{"formula": "rhombohedral Ga4Al2BAs7", "sg": "R3m", "xc": "r²SCAN", "remark": "doubtful: the gap is so narrow that the bands may be inverted", "average electron effective mass [m₀]": 0.10}